DFT results

| crystal | space group | case | functional | remark | result |
|---|---|---|---|---|---|
| zirconium platinum gallium antimonide Zr2Pt2GaSb | I-42d, #122 | - | HSE | - | wavenumber of the lowest-lying optical phonon at the Brillouin zone centre (negative if imaginary) 103.0 cm^-1 |
| Zn3S2Se | I-4m2, #119 | -0.5% (100) biaxial strain | BLYP+D3(BJ) | - | E_strained − E_unstrained 0.478 meV per atom; mean in-plane normal stress in the tension-positive convention -0.717 GPa |
| PtSe2I6 | P-1, #2 | - | rev-vdW-DF2 | doubtful: the gap is so narrow that the bands may be inverted | me* 0.12 mₑ |
| BaSrSTe | R3m, #160 | - | DD-PBE0 | - | theoretical energy gap 2.77 eV |
| AlBAs2 | P-4m2, #115 | - | GGA-PBEsol | - | wavenumber of the lowest-lying optical phonon at the Brillouin zone centre (negative if imaginary) 70.55 cm^-1 |
| intermetallic BaSrPdGa | R3m, #160 | P = 4 GPa | vdW-DF2 | - | electronic DOS in a window of about ±0.2 eV centered on the Fermi energy 1.045 states/eV per atom; average Fermi velocity 2.936 10⁵ m/s |
| silver copper bismuth antimonide Ag4Cu4BiSb3 | P-43m, #215 | - | HISS | - | electronic DOS in a window of about ±0.4 eV centered on the Fermi energy 0.318 states/eV per atom; maximum phonon frequency at Γ (simulation cell) 182.3 cm^-1; energy of mixing ΔE_mix (reference states: AgCuSb and AgCuBi, both in space group F-43m) 0.453 meV per atom |
| intermetallic Mg9CdIn2 | P-3m1, #164 | - | GGA-PBEsol | - | electronic DOS in a window of about ±0.4 eV centered on the Fermi energy 0.414 states/eV per atom |
| SrCuO6I | P312, #149 | +1.5% [1-100] uniaxial strain, lateral dimensions fixed | HISS | - | wavenumber of the lowest-lying optical phonon at the Brillouin zone centre (negative if imaginary) 123.0 cm^-1 |
| SrScIr4 | F-43m | - | PBEsol+U | - | mean atomic volume 17.5 Å^3/atom |
| intermetallic Ta2MoPt | Fm-3m, #225 | - | HSE | without LO-TO splitting | highest-frequency Γ mode without LO–TO splitting 224 cm^-1 |
| intermetallic HfPdAgZn | F-43m, #216 | - | rMS-RPBEl | - | electronic DOS in a window of about ±0.2 eV centered on the Fermi energy 0.589 states/eV per atom; average Fermi velocity 4.901 10⁵ m/s |
| intermetallic IrCu2Al4 | Cmmm, #65 | - | DFT-LDA | - | bulk modulus K 155 GPa |
| hafnium titanium nitride HfTiN | P4/nmm, #129 | - | r²SCAN | - | ρ 9.746 g/cc; mean nearest-neighbour distance 2.129 Å; cell length a 3.210 Å; c-axis lattice parameter 7.948 Å; mean distance between the Ti site and its first-shell neighbors 2.086 Å |
| LuAgSSe | R-3m, #166 | - | WC | - | theoretical lowest direct bandgap 1.338 eV |
| magnesium gallium tin nitride MgGa2SnN4 | Pmm2, #25 | - | HSE12 | - | theoretical energy gap 2.06 eV |
| B4P3N | Imm2, #44 | - | GFN1-xTB (tight binding) | - | mean atomic volume 14.1 Å^3/atom |
| molybdenum boride MoB2 | I41/amd, #141 | - | MACE-MPA-0 (machine-learned potential) | without LO-TO splitting | highest-frequency Γ mode without LO–TO splitting 769 cm^-1 |
| Mn3HgS2Se2 | R3m | - | r²SCAN | not the ground state | formation energy -0.77 eV per atom |
| Ge2Si | I41/amd, #141 | - | sX-LDA | - | theoretical energy gap 0.68 eV |
| ScCuSe2 | C2/m | - | r²SCAN | - | bulk modulus K 62 GPa |
| intermetallic Zr2VFe3 | R-3m, #166 | P = 4 GPa | r²SCAN | doubtful | electronic DOS in a window of about ±0.2 eV centered on the Fermi energy 0.745 states/eV per atom; spin polarization ratio near the Fermi energy 25.38 %; maximum local spin moment 2.318 Bohr magnetons |
| indium gallium telluride InGaTe3 | Cmc21, #36 | +4.5% [100] uniaxial strain, lateral dimensions fixed | r2SCAN+D3(BJ) | - | mean nearest-neighbour distance 2.696 Å; shortest center-to-vertex distance in the Te coordination polyhedron 2.592 Å; longest Te–X distance (X = first-shell neighbor) 3.089 Å |
| intermetallic MoCu | Pmmn, #59 | - | GGA-PBEsol | - | theoretical energy gap 0.00 eV |